According to DFT-r2SCAN, an O atom (bonded to 1 In, 2 Ga and 1 Zn at 1.88 to 2.61 Å) in a-InGaZnO (In:Ga:Zn = 2:3:1) (undefected host, quenched structure no. 7) (remark: such values missed their lab check; a learned potential made the glass) has a quadrupole coupling C_Q of ¹⁷O of -4.40 MHz and a field-gradient asymmetry η of 0.74.
According to DFT-r2SCAN, an O atom (bonded to 3 In and 1 Zn; 3.80 Å from the defect) at an O vacancy (charge +2; the missing O was bonded to 1 In and 2 Zn; nearest metals Zn at 2.0 Å, Zn at 2.1 Å, In at 2.3 Å, Zn at 3.2 Å and In at 3.6 Å) in amorphous In-Zn-O with In:Zn = 5:1 (remark: not checked against measurements; a learned potential made the glass; without the cell's charged background, about 0.2 eV higher per unit of positive charge; with the core hole its sign may differ) has an initial-state O 1s binding-energy shift (relative to its element's mean in the defect-free film) of 0.45 eV and an initial-state O 1s binding-energy shift (relative to the same atom without the defect) of 0.21 eV.
According to HISS, a substitutional cobalt impurity at the aluminum site in aluminum nitride (spin magnetic moments of 5 and 4 μB in charge states +1 and 0, respectively) has a mass-weighted displacement ΔQ between the charge states (+1/0) of 0.70 amu^½ Å and a largest displacement of an atom between the charge states (+1/0) of 0.05 Å.
According to HSE06 ΔSCF on r²SCAN+rVV10 geometries, a Cl atom (in Cl5Si2; bonded to Si; one of 5 alike) of the adsorbed product of the step O-H* + Si2Cl6 → O-Si(SiCl3)Cl2* + HCl (SiCl3 = trichlorosilyl) on GaN(0001) with 75% OH and 25% H2O on the top-layer Ga sites (adsorbate coverage of 0.95 per nm²) (remark: not checked against measurements; the slab has an unscreened polarization field; the surface is metastable, as it has a lower form; the product may have lower forms) has a core-level Cl 2p3/2 binding-energy shift (relative to Cl bonded to Si in gaseous Si2Cl6) of -1.73 eV.
According to DFT-r2SCAN, an In atom (bonded to 6 O and 1 H; to 5 O without the defect; 2.39 Å from the defect) at an O vacancy with one H 4.2 Å away (charge -1; as H on metal; the missing O was bonded to 2 In and 1 Zn; the metals nearest to the vacant site are In at 1.6 Å, In at 1.8 Å, Zn at 2.2 Å, Zn at 2.6 Å and In at 3.4 Å) in low-density amorphous InGaZnO4 (5.24 g/cm³) (remark: such values missed their lab check, which had only other elements; a learned potential made the glass; metals trap two of the electrons, and in HSE06 such forms are almost never as stable as charge +1) has a quadrupole coupling C_Q of ¹¹⁵In of -229 MHz and a field-gradient asymmetry η of 0.68.
According to PW6B95-D3(BJ)//ωB97X-D3(BJ), the gas-phase protolysis Mo(CH2CHCH2)Cp(CO)2 + HN(CH3)2 → Mo(N(CH3)2)Cp(CO)2 + CH3CHCH2 (remark: the same calculation in ωB97M-V missed its lab check on activation energies) has an activation enthalpy at 298 K (from separated reactants, singlet path) of 105.9 kJ/mol.
According to HSE06 on r²SCAN geometries, a Ga atom (bonded to 4 O; 3.51 Å from the defect) at an O vacancy (charge 0; the missing O was bonded to 2 Ga and 1 Zn; nearest metals Ga at 1.5 Å, Ga at 1.6 Å, Zn at 3.3 Å, Ga at 3.3 Å and Ga at 3.5 Å) in amorphous Ga-Zn oxide (Ga:Zn = 2:1) (remark: such values missed their lab check; a learned potential made the glass) has a quadrupole coupling C_Q of ⁷¹Ga of 23.9 MHz.
At the DFT-r2SCAN level, β-Ga2O3 (C2/m) with Y on 1.67% of the Ga sites (6.3×10²⁰ cm⁻³) (periodic array of neutral dopants, site beside 6 O, at the undoped r2SCAN lattice) (remark: not checked against measurements) shows a mean linear lattice strain if the cell were freed of 0.271 %, a lattice strain along a if the cell were freed of 0.319 %, a lattice strain along b if the cell were freed of 0.347 %, a lattice strain normal to a and b if the cell were freed of 0.146 %, a linear lattice strain per dopant density of 4.27 Å³ and a calculated change in the band gap from the dopants' lattice strain alone of -0.064 eV.
At the PBEsol on HSE06 geometries level, a substitutional bromine impurity at the oxygen site in monoclinic hafnium oxide (space group P2_1/c, no. 14) (charge 0, spin 1/2, on the O site with 3 Hf at a mean 2.08 Å, about C1 symmetry, nucleus: Hf with 7 O at 2.05 to 2.26 Å, 5.48 Å from the atom with the most spin) shows a net spin on the atom (in its Voronoi cell) of 0.007 electrons.
According to DFT-r2SCAN, a Zn atom (bonded to 4 O; 3.11 Å from the defect) at interstitial H (charge -1; as H on metal; nearest metals Zn at 1.5 Å, Zn at 1.8 Å, Zn at 2.1 Å, Zn at 2.7 Å and Zn at 3.1 Å) in amorphous In-Zn-O with In:Zn = 1:3 (remark: such values missed their lab check; a learned potential made the glass; usually not the lowest form at this charge; the sign means little, as η is near 1) has a quadrupole coupling C_Q of ⁶⁷Zn of 14.4 MHz and a field-gradient asymmetry η of 0.94.
At the LAK on r²SCAN geometries level, a Ga atom (bonded to 4 O and 1 H; to 5 O without the defect; 1.78 Å from the defect) at an O vacancy holding one H (charge +1; as H on metal; the missing O was bonded to 3 Ga; nearest metals Ga at 1.8 Å, Ga at 1.8 Å, Ga at 2.0 Å, Zn at 2.9 Å and Ga at 3.0 Å) in amorphous Ga-Zn oxide (Ga:Zn = 5:1) (remark: such values missed their lab check; a learned potential made the glass) shows a quadrupole coupling C_Q of ⁷¹Ga of 24.3 MHz.
According to DFT-PBEsol, diffusion of the interstitial H along the (011) twin boundary in C54 TiSi2 (with a the shortest axis and c the longest) (remark: not checked against measurements) has a migration barrier (along [100]) of 0.97 eV, a migration barrier (along [01-1]) of 0.85 eV, a migration barrier in the easiest direction minus the bulk's of 0.41 eV and a migration barrier in the easiest direction minus the bulk's, plus the segregation energy of -0.06 eV.
According to PBEsol on r²SCAN geometries, an additional Ag atom in organosilicate glass (SiCOH) with a 25% fraction of CH2 bridging groups (q = +1 e, Fermi level in mid-gap, arithmetic mean over the global-minimum sites of the cells) (remark: not checked against measurements; the glass is a bond-switching model) has a solution energy (against bulk Ag) of 2.48 eV and a solution energy (against a free Ag atom) of -0.61 eV.
At the DFT-HSE06 level, a substitutional iridium impurity at the silicon site in beta-silicon nitride (space group P6_3/m, no. 176) (charge -1, spin 1, about Cs symmetry, nucleus: N with 2 Si at 1.66 to 1.67 Å and 1 Ir at 1.94 Å, 1.94 Å from the atom with the most spin) (remark: the ground state is unsure) shows an isotropic ¹⁴N hyperfine coupling a of 8.17 MHz, an axial ¹⁴N hyperfine coupling b (A∥ = a + 2b) of -2.54 MHz, a quadrupole coupling eQVzz/h of ¹⁴N of -1.57 MHz, a field-gradient asymmetry η of 0.78, a net spin on the atom (in its Voronoi cell) of 0.211 electrons and a net s spin on the atom (in its PAW sphere) of 0.007 electrons.
According to r²SCAN+rVV10, aniline adsorbed on fluorinated α-Al2O3(0001), with 5.1 terminal F and 5.1 bridging F per nm² (molecular adsorption, coverage 0.73 nm⁻²) has a shortest bond from adsorbate N to surface Al of 1.99 Å, a shortest hydrogen bond (N-H···F, from the adsorbate's H to the acceptor) of 1.92 Å, a largest change in C-N bond length on adsorption of 0.089 Å, a largest change in N-H bond length on adsorption of 0.015 Å and a largest change in C-C bond length on adsorption of -0.011 Å.
At the rev-vdW-DF2 level, an ordered monolayer of the phosphonic acid C11H23O3P (R-PO(OH)2 → RPO3H* + ½ H2, R = undec-10-enyl) on bare (100) surface of TiN (molecules packed at 3.74 per nm², 1 to a cell) (remark: this kind of calculation missed its lab check) shows a monolayer thickness (from the uncoated surface's top atom to the molecules', not counting H) of 12.0 Å.
According to r²SCAN+rVV10//rev-vdW-DF2, the reaction SiF3* → SiF2* + F* on Mo/Si-terminated tetragonal MoSi2(110) (remark: the same calculation in rev-vdW-DF2 missed its lab check) has an activation barrier from the adsorbed reactant of 0.80 eV.
At the HSE06 on r²SCAN geometries level, an H atom (neighbours Ga at 1.65 Å (which has 3 O), Zn at 1.71 Å (3 O); nearest O at 2.80 and 2.81 Å) at an O vacancy holding two H (charge 0; as two H on metals; the missing O was bonded to 1 Ga and 3 Zn; nearest metals Ga at 1.8 Å, Zn at 2.0 Å, Zn at 2.7 Å, Zn at 2.8 Å and Zn at 3.1 Å) in amorphous Ga-Zn oxide (Ga:Zn = 1:5) (remark: such values missed their lab check, which had only other elements; a learned potential made the glass) shows a quadrupole coupling C_Q of ²H of 0.066 MHz and a field-gradient asymmetry η of 0.51.
At the one-shot HSE06 on r²SCAN+rVV10 orbitals and geometries level, a free-standing (001) film of 6 cation layers cut from antipolar orthorhombic (Pbca) HfO2 (indexed on a 10.0 × 5.2 × 5.0 Å cell, bare, doped with 2 La for Hf and 1 O vacancy per 52 Å² cell, dopants in the middle layers) (remark: not checked against measurements; the k-mesh can miss a band edge) shows an ionisation energy (face with the higher vacuum level) of 7.83 eV, an ionisation energy (face with the lower vacuum level) of 7.75 eV, an electron affinity (face with the higher vacuum level) of 2.90 eV, an electron affinity (face with the lower vacuum level) of 2.81 eV and a calculated band gap (counting any surface states) of 4.94 eV.
According to rev-vdW-DF2, the reaction SiH3CH3* → CH3* + SiH3* on Si-terminated CoSi2(111) precovered with 0.7 iPr-dad per nm² (1.49 nm² cell, iPr-dad: 1,4-diisopropyl-1,4-diazabutadiene) (remark: this method missed its lab check on clean surfaces' barriers) has an activation barrier from the adsorbed reactant of 1.92 eV, a reverse activation barrier from the separately adsorbed products of 2.67 eV and an energy of the transition state relative to the gas-phase reactant of 1.55 eV.
According to LAK on r²SCAN geometries, GaAs (F-43m) with Hg on 3.12% of the Ga sites (6.9×10²⁰ cm⁻³) (periodic array of neutral dopants, at the undoped r2SCAN lattice, no spin-orbit coupling) (remark: not checked against measurements) has a Fermi level below the valence band edge (undoped host with as many holes in rigid bands) of 0.222 eV and a density of states at the Fermi level (undoped host with as many holes in rigid bands) of 4.9e+21 per eV per cm³.
According to PBE0-D3(BJ) on r²SCAN+rVV10 geometries, the reaction Mg-O + HF → Mg-F + H-O of one molecule with one Mg-O bond in amorphous MgAl2O4 (at one 1.96 Å bond picked for a low transition state, with the attacked Mg bonded to 5 O, and the leaving O to 2 Al and 1 Mg at angles of 109° and 133° to the bond) (remark: barely checked against measurements; a learned potential made the glass; other bonds change too; probably about 0.2 eV too low, to judge by coupled cluster on molecules; the search is unsure in glasses with a metal; the attacked bond doesn't fully break) has a transition-state energy (relative to the free gas and the empty glass) of -0.20 eV.
At the r²SCAN+rVV10 level, t-ZrO2:Ga (P42/nmc) with 12.5% Ga on the cation sublattice and 3.12% charge-compensating V_O on the O sublattice (coherent with the (111) plane of the polar phase at 0% biaxial strain, in its own most stable orientation, one SQS supercell (Zr28Ga4O62)) (remark: this method missed its lab check; the polar phase is strongly distorted; the tetragonal cell is distorted, and is tetragonal only on average) shows an energy relative to the polar Pca21 film of -32.6 meV per formula unit.
According to r²SCAN ΔSCF on r²SCAN+rVV10 geometries, an Al atom (in C2H6Al; bonded to 2 C, and to 2 O of the surface) of the adsorbed product of the step O-H* + AlMe3 → O-AlMe2* + CH4 on α-quartz SiO2(10-10) bearing 7.6 vicinal Si-OH per nm² (adsorbate coverage of 0.76 per nm²) (remark: not checked against measurements; the product may have lower forms) has a core-level Al 2p3/2 binding-energy shift (relative to Al bonded to 3 C in gaseous AlMe3) of -0.45 eV, an initial-state part of the Al 2p3/2 shift (relative to Al bonded to 3 C in gaseous AlMe3) of 0.31 eV and a final-state (screening) part of the Al 2p3/2 shift (relative to Al bonded to 3 C in gaseous AlMe3) of -0.76 eV.